Calculated properties

formula	symmetry	functional	remark	result
K2SrCd2O4	C2/m	r²SCAN+D3(BJ)-ATM	doubtful	directionally averaged hole effective mass (harmonic mean) 1.805 m_e
Ca3Y3As2PS3	Cm	HSE06	-	directionally averaged hole effective mass (harmonic mean) 0.406 m_e; Hill-averaged shear modulus GH 46.77 GPa; VRH Young's modulus 113.7 GPa; ΔE_mix vs. R3m CaYAsS and R3m CaYPS 1.133 meV/atom; ν_VRH 0.216; longitudinal wave speed cL in a polycrystal 5.793 km/s
Li3Hg2In3SeS7	P1	r2SCAN	-	directionally averaged hole effective mass (harmonic mean) 0.540 m_e; Hill-averaged shear modulus GH 16.36 GPa; VRH Young's modulus 43.60 GPa; ΔE_mix vs. P-4 Li3Hg2In3Se8 and P-4 Li3Hg2In3S8 4.658 meV/atom; ν_VRH 0.332; longitudinal wave speed cL in a polycrystal 3.753 km/s
Zn2SnS4	P-42m	PBEsol	-	directionally averaged hole effective mass (harmonic mean) 0.425 m_e; median optical transition energy 5.460 eV